Calculated properties

According to r2SCAN meta-GGA, Ba2Sr2RhAu in P-4m2, #115 (remark: doubtful: the cell and its end members may not have kept one structure) has an E_mix (ref. Sr4RhAu and Ba4RhAu, both P4/mmm) of 8.287 meV atom⁻¹.
At the r2SCAN meta-GGA level, TaNb3Ru5Co in Cm shows a mean atomic volume of 15 A^3/atom.
According to LAK, Pb8Se3S5 in P2/m, #10 (remark: doubtful) has an average electron effective mass of 0.21 m₀.
At the HSE12s level, the (100) surface of In5As2Sb3 in C2/m (11.9 Å film) (remark: doubtful: it includes the strain energy of another functional's geometry) shows a surface energy of 0.4 J/m^2.
At the GAM level, the AgCu4 (110) surface in I4/mmm, #139 (7.5-Å-thick slab) (remark: doubtful) shows a DOS within ~0.2 eV of EF of 0.329 states/eV per atom.
According to rVV10, a sheet of P2S3 in Pmn21 (2 layers) has an electron affinity of 3.9 eV.
At the r2SCAN meta-GGA level, a Pt-for-Zn substitution (PtZn) in zincblende ZnS in F-43m, #216 (1 of 16 replaced) shows a total magnetic moment per cell of 2 μ_B and a maximum atom-resolved spin moment of 0.855 μ_B.
At the PET-OMAD-S (machine-learned potential) level, WMo3Ru4 in P-6m2, #187 shows an E_f of 0.1 eV/atom.
According to BEEF-vdW, the MoP (110) surface in I4_1md, #109 (6.8-Å-thick slab) has a WF of 4.6 eV.
At the r2SCAN meta-GGA level, a neutral Ga vacancy (VGa) in MnGaAl in P4_2/mmc, #131 (24-atom supercell, elemental reference states) shows a ΔEf of 2.5 eV.
At the N12 level, the MnCoNi2 (100) surface in I4/mmm, #139 (3.5-Å-thick slab) (remark: doubtful: it includes the strain energy of another functional's geometry) shows a surface energy of 2.4 J/m^2.
At the r2SCAN meta-GGA level, the neutral Lu self-interstitial (Lu_i) in LuPdSn in P31m, #157 (27-atom simulation cell) shows a largest host-atom relaxation distance of 0.735 Å.